Computed values

PBEsol run on TiNi2Pt (Fm-3m, #225) finished: density of states within about 0.2 eV of the Fermi level = 0.719 states/eV per atom, mean Fermi velocity = 2.690 10⁵ m/s